CsMoSeO6 (P312, trigonal); MACE-MPA-0 (machine-learned potential); elastic stiffness constant C44: 6.31 GPa; νH: 0.329; longitudinal wave velocity of the polycrystalline aggregate: 3.730 km s⁻¹; speed of sound (shear waves, polycrystal): 1.885 km s⁻¹; θD from elastic constants: 240.2 K
calcium tantalum platinum silicide Ca2TaPt4Si3 (P-4m2, tetragonal); MS2; density of states within about 0.2 eV of the Fermi energy: 0.650 states/eV per atom
Ti2V2C3 (R3m); GGA-PBEsol; volume: 10 Å³ per atom
HfCrAl6 intermetallic (P4/mmm, tetragonal); LDA (VWN); density of states within about 0.2 eV of the Fermi energy: 0.458 states/eV per atom; near-EF spin polarization: 24.00 %; maximum local spin moment: 1.604 Bohr magnetons
K4Au2PBi (Amm2, orthorhombic), uniaxial strain ∥ [100]: +2%; LAK (remark: doubtful); directional harmonic mean hole mass ⟨1/mh*⟩⁻¹: 1.220 mₑ
IrCo5 intermetallic (P-62m, hexagonal); HSE (remark: doubtful: it includes the strain energy of another functional's geometry); heat of formation: 0.1 eV/atom
PuGaSn intermetallic (P6/mmm, hexagonal); GGA-PBEsol; volume: 22 Å³ per atom
strontium iron selenide SrFe2Se4 (I4/m, tetragonal), biaxial ε∥ = +2.4%, (001) plane; PBEsol+SOC; net magnetic moment μ: 0.2 μB per atom
lanthanum indium silicide La2InSi2 (C2/m, monoclinic); PET-OMAD-S (machine-learned potential); wavenumber of the lowest-lying optical phonon at the Brillouin zone centre (negative if imaginary): 42.30 cm^-1
IrPtNi2Al4 intermetallic (R-3m, rhombohedral); HSE; heat of formation: -0.9 eV/atom
lead tin telluride PbSn2Te3 (Immm, orthorhombic); HSE; calculated VBM–CBM gap: 0.5 eV
Hf3Ti2Se7Te3 (P3m1, trigonal), lattice fixed to that of Hf3Zr2Se7Te3; r2SCAN+D3(BJ); calculated VBM–CBM gap: 0.0 eV
CsPbGeO3F (P-6m2); r2SCAN0; calculated VBM–CBM gap: 5.4 eV
CsLuCl2Br2 (R3m, rhombohedral), P = 1.5 GPa; AM05 (remark: doubtful); me*: 1.52 mₑ
yttrium indium bismuth telluride YIn2BiTe4 (P2/m, monoclinic); PET-OMat-S (machine-learned potential); wavenumber of the lowest-lying optical phonon at the Brillouin zone centre (negative if imaginary): 23.34 cm^-1
C6FI2N3O6 (C2), -2% uniaxial strain along [001]; r2SCAN+D3(BJ); calculated VBM–CBM gap: 2.1 eV